When the neutral bismuth vacancy (5-fold site) in Bi3 Ge1 Pd4 Sr2 (P-4m2, No. 115) (30-atom cell, from the pure elements) is calculated with DFT (r2SCAN), the formation energy is 1.88 eV.

We ran PET-OMat-S (machine-learned potential) on a neutral rhodium-on-zinc antisite in Ba1 Rh2 Zn1 (R3m, No. 160) (32-atom cell, from the pure elements) and found that its formation energy is 1.10 eV.

We ran DFT (r2SCAN) on the neutral cobalt vacancy (next to 8 Ga) in Co4 Ga3 Zn1 (P4/mmm, No. 123) (32-atom cell, from the pure elements) (remark: doubtful) and found that its formation energy is -0.11 eV.

When the neutral platinum vacancy (14-fold site) in B1 Mg2 Pt6 (P4/mmm, No. 123) (36-atom cell, from the pure elements) is calculated with hybrid DFT (HSE06) (remark: doubtful: it includes the strain energy of another functional's geometry), the formation energy is 0.92 eV.

When the neutral palladium vacancy (site 2 of 2) in Ba1 Ge1 Pd3 (Imma, No. 74) (30-atom cell, from the pure elements) is calculated with DFT-PBEsol, the formation energy is 1.08 eV.

When a neutral tin-on-germanium antisite (site 1 of 5) in Ge11 Sn1 (P31m, No. 157) (36-atom cell, Ge-rich) is calculated with DFT (LDA) (remark: doubtful: it includes the strain energy of another functional's geometry), the formation energy is -0.37 eV.

When the neutral aluminum vacancy (site 3 of 3) in Al8 Co1 La2 (P4/mmm, No. 123) (33-atom cell, from the pure elements) is calculated with hybrid DFT (HSE06) (remark: doubtful: it includes the strain energy of another functional's geometry), the formation energy is 1.77 eV.

When the neutral aluminum vacancy (8-fold site) in Al5 Pt4 Rh1 (P4/m, No. 83) (30-atom cell, from the pure elements) is calculated with DFT-PBEsol, the formation energy is 1.51 eV.

When the neutral carbon vacancy (site 1 of 3) in C4 O3 Zr8 (C2/m, No. 12) (30-atom cell, from the pure elements) is calculated with GAM (remark: doubtful: it includes the strain energy of another functional's geometry), the formation energy is 1.57 eV.

When the neutral aluminum vacancy in Al2 O1 Ti6 (Fm-3m, No. 225) (36-atom cell, from the pure elements) is calculated with DFT (r2SCAN), the formation energy is 4.15 eV.

When the neutral silicon vacancy (site 2 of 3) in Fe8 Mn3 Si5 (Pm-3m, No. 221) (32-atom cell, from the pure elements) is calculated with DFT (r2SCAN) (remark: doubtful), the formation energy is 4.42 eV.

When a neutral iridium-on-tin antisite in Ir4 Sn4 Sr3 (I-42m, No. 121) (33-atom cell, from the pure elements) is calculated with hybrid DFT (HSE06) (remark: doubtful: it includes the strain energy of another functional's geometry), the formation energy is 1.57 eV.

When a neutral zinc-on-cadmium antisite (site 2 of 4) in ordered Mg0.125Cd0.5Zn0.375O (P3m1, No. 156) (48-atom cell, from the pure elements) is calculated with hybrid DFT (HSE06) (remark: doubtful: it includes the strain energy of another functional's geometry), the formation energy is -1.21 eV.

When a neutral Au vacancy (site 4 of 5) in Pd3Au12In (P4/mmm) (32-atom cell, from the pure elements) is calculated with DFT (r2SCAN) (remark: doubtful), the formation energy is 0.85 eV.

When a neutral H interstitial in Ag3PO4 (R3c) (32-atom cell, from the pure elements) is calculated with DFT (LDA) (remark: doubtful: it includes the strain energy of another functional's geometry), the formation energy is -0.07 eV.

When the neutral cesium vacancy (site 1 of 2) in Cs1 F3 Ni1 (R3m, No. 160) (30-atom cell, from the pure elements) is calculated with DFT (r2SCAN), the formation energy is 5.70 eV.

When the neutral thorium vacancy in N2 Ra1 Th1 (P63/mmc, No. 194) (32-atom cell, from the pure elements) is calculated with mBEEF (remark: doubtful: it includes the strain energy of another functional's geometry), the formation energy is 9.27 eV.

We ran DFT (r2SCAN) on the neutral gold vacancy in Au1 Cu4 Gd1 (F-43m, No. 216) (24-atom cell, from the pure elements) (remark: doubtful: it includes the strain energy of another functional's geometry) and found that its formation energy is 2.13 eV.

When the neutral antimony vacancy in a sheet of Sb1 Se4 Ti1 (36-atom cell, from the pure elements) is calculated with PET-MAD-S 1.6 (machine-learned potential), the formation energy is 2.06 eV.

When a neutral Be vacancy (site 1 of 2) in Mg2BeCdS4 (R3m) (64-atom cell, from the pure elements) is calculated with hybrid DFT (HSE06), the formation energy is 4.13 eV.

We ran hybrid DFT (HSE06) on a neutral palladium self-interstitial in Cu1 Ge2 La2 Pd1 (P-6m2, No. 187) (24-atom cell, from the pure elements) (remark: doubtful: it includes the strain energy of another functional's geometry) and found that its formation energy is 0.39 eV.

When the neutral gallium vacancy (site 1 of 2) in ordered In0.5Ga0.5N (Amm2, No. 38) (32-atom cell, from the pure elements) is calculated with DFT (LDA) (remark: doubtful: it includes the strain energy of another functional's geometry), the formation energy is 7.48 eV.

We ran DFT (r2SCAN) on a neutral Cu-on-Sn antisite in Ag2CuSnSe4 (I-4) (32-atom cell, from the pure elements) and found that its formation energy is 1.78 eV.

When the neutral germanium vacancy (next to 2 Ge and 2 Sn) in ordered Sn0.25Ge0.75 (Cmcm, No. 63) (32-atom cell, Ge-rich) is calculated with DFT (LDA) (remark: doubtful: it includes the strain energy of another functional's geometry), the formation energy is 1.82 eV.

We ran DFT-PBEsol on a neutral Ni vacancy (next to 2 Au, 3 Bi, 3 In and 6 Ni) in Ni3AuInBi (P3m1) (36-atom cell, from the pure elements) and found that its formation energy is -0.41 eV.

We ran MACE-MPA-0 (machine-learned potential) on a neutral O vacancy (site 2 of 3) in BaGaP2O8 (C2/m) (36-atom cell, from the pure elements) and found that its formation energy is -0.97 eV.

We ran PET-OMat-S (machine-learned potential) on the neutral yttrium vacancy in Au2 Si2 Y1 (I4/mmm, No. 139) (25-atom cell, from the pure elements) and found that its formation energy is 3.38 eV.

We ran HSE06+D3(BJ) on the neutral boron vacancy in B2 F8 V1 (C2/m, No. 12) (33-atom cell, from the pure elements) (remark: doubtful: it includes the strain energy of another functional's geometry) and found that its formation energy is 4.61 eV.

We ran AM05 on a neutral H interstitial in RbAgSiF6 (P312) (27-atom cell, from the pure elements) (remark: doubtful: it includes the strain energy of another functional's geometry) and found that its formation energy is 0.71 eV.

We ran AM05 on the neutral oxygen vacancy (site 1 of 2) in ordered Mg0.5Zn0.5O (Pmc21, No. 26) (32-atom cell, from the pure elements) (remark: doubtful: it includes the strain energy of another functional's geometry) and found that its formation energy is 4.71 eV.

When the neutral phosphorus vacancy in Bi1 La3 N1 P1 (P21/m, No. 11) (24-atom cell, from the pure elements) is calculated with DFT (r2SCAN), the formation energy is 4.07 eV.

We ran DFT (LDA) on the neutral silver vacancy (site 1 of 2) in Ag2 Cu1 S4 Si1 (I-4, No. 82) (32-atom cell, from the pure elements) (remark: doubtful: it includes the strain energy of another functional's geometry) and found that its formation energy is 1.25 eV.